Calculated properties

Task: estimate the PBEsol result for tetragonal calcium tungsten oxide in I41/a, no. 88 (+0.75% biaxial strain parallel to (001)).
Answer: E_strain 0.773 meV per atom and average in-plane stress (tensile positive) 1.266 GPa

Q: What does PET-MAD-S 1.6 (machine-learned potential) give for V2AlC MAX phase in P63/mmc (+4.5% uniaxial strain along [1-100], other dimensions held)?
A: The E_strain is 21.62 meV per atom and the σ_uniaxial (tensile > 0) is 12.32 GPa.

Q: What does SevenNet-0 (machine-learned potential) give for trigonal Pt7Ni2 in P-31m, no. 162 (+2.4% biaxial strain parallel to (11-20))?
A: The E_strain is 13.46 meV per atom and the average in-plane stress (tensile positive) is 5.924 GPa.

Q: What does MACE-MPA-0 (machine-learned potential) give for stannite Cu2ZnGeSe4 in I-42m (-2% biaxial strain in the (001) plane)?
A: The E_strain is 3.741 meV per atom and the average in-plane stress (tensile positive) is -1.335 GPa.

Task: estimate the PBEsol+D3(BJ) result for trigonal beryllium sulphide in P-3m1, no. 164 (-2% biaxial strain parallel to (0001)).
Answer: E_strain 8.687 meV per atom and average in-plane stress (tensile positive) -4.872 GPa

Q: What does r²SCAN give for monoclinic In2AlGaAs2Sb2 in Pm, no. 6 (-3% biaxial strain parallel to (001))?
A: The E_strain is 19.08 meV per atom and the average in-plane stress (tensile positive) is -3.531 GPa.

Task: estimate the PBEsol result for rhombohedral BaBiO3 in R-3 (+1.6% uniaxial strain along [0001]).
Answer: E_strain 1.578 meV per atom and σ_uniaxial (tensile > 0) 1.891 GPa

Task: estimate the LDA result for monoclinic SnGeSe4 in C2/m, no. 12 (-1.5% biaxial strain parallel to (100)).
Answer: E_strain 3.066 meV per atom and average in-plane stress (tensile positive) -1.658 GPa

Q: What does PBEsol give for triclinic Ag4S3O3 in P1, no. 1 (+1% biaxial strain parallel to (100))?
A: The E_strain is 0.780 meV per atom and the average in-plane stress (tensile positive) is 0.774 GPa.

Q: What does r2SCAN+SOC give for orthorhombic In4GaPAs4 in Imm2, no. 44 (uniaxial [010] strain of -2.4%, laterally clamped)?
A: The E_strain is 5.628 meV per atom and the σ_uniaxial (tensile > 0) is -2.863 GPa.

Q: What does TM give for monoclinic bismuth tetroxide in C2/c, no. 15 (+3% uniaxial strain parallel to [001])?
A: The E_strain is 4.015 meV per atom and the σ_uniaxial (tensile > 0) is 3.308 GPa.

Task: estimate the PET-MAD-S 1.6 (machine-learned potential) result for β-Al2TiO5 in Cmcm (+0.75% biaxial strain in the (100) plane).
Answer: E_strain 1.040 meV per atom and average in-plane stress (tensile positive) 2.156 GPa

Task: estimate the PET-OMAD-S (machine-learned potential) result for hexagonal LuAuGe in P63mc, no. 186 (uniaxial [1-100] strain of +2%, laterally clamped).
Answer: E_strain 4.010 meV per atom and σ_uniaxial (tensile > 0) 3.200 GPa

Task: estimate the PET-OMAD-S (machine-learned potential) result for ZrNi5 in Cmmm (+1.6% uniaxial strain along [010], other dimensions held).
Answer: E_strain 2.429 meV per atom and σ_uniaxial (tensile > 0) 4.032 GPa

Task: estimate the PBEsol result for B20 RuGe in P213 (-1% uniaxial strain along [110]).
Answer: E_strain 1.097 meV per atom and σ_uniaxial (tensile > 0) -2.512 GPa

Q: What does r²SCAN give for rhombohedral PbB2SnO6 in R-3, no. 148 (+2% uniaxial strain parallel to [0001])?
A: The E_strain is 1.131 meV per atom and the σ_uniaxial (tensile > 0) is 1.516 GPa.

Q: What does r2SCAN+D3(BJ) give for HfTiS4 in P-3m1 (+1.2% biaxial strain in the (0001) plane)?
A: The E_strain is 2.954 meV per atom and the average in-plane stress (tensile positive) is 2.071 GPa.

Q: What does r2SCAN+D3(BJ)-ATM give for beta-indium(II) selenide (+2% uniaxial strain parallel to [1-100])?
A: The E_strain is 2.195 meV per atom and the σ_uniaxial (tensile > 0) is 1.176 GPa.

Task: estimate the CHGNet 0.3.0 (machine-learned potential) result for CrB-type scandium monosilicide (-1% uniaxial strain parallel to [010]).
Answer: E_strain 0.607 meV per atom and σ_uniaxial (tensile > 0) -0.919 GPa

Q: What does N12 give for SnSiO4 in I-4 (-3.6% uniaxial strain along [100])?
A: The E_strain is 3.681 meV per atom and the σ_uniaxial (tensile > 0) is -1.378 GPa.

Task: estimate the PBEsol result for half-Heusler TiPdGe ((110)-plane biaxial strain: +1.5%, cell clamped out of plane).
Answer: E_strain 7.793 meV per atom and average in-plane stress (tensile positive) 4.763 GPa

Q: What does PET-OMat-S (machine-learned potential) give for trigonal CaMg2Sb2 in P-3m1, no. 164 (+3% biaxial strain parallel to (0001))?
A: The E_strain is 13.84 meV per atom and the average in-plane stress (tensile positive) is 2.434 GPa.

Q: What does rigid-ion Morse (force field) give for alpha-PbO2-type SnO2 in Pbcn (+0.8% biaxial strain in the (001) plane)?
A: The E_strain is 1.784 meV per atom and the average in-plane stress (tensile positive) is 2.971 GPa.

Q: What does EAM (force field) give for CuAl2-type Ta2Ni (+3% biaxial strain parallel to (001))?
A: The E_strain is 23.40 meV per atom and the average in-plane stress (tensile positive) is 8.166 GPa.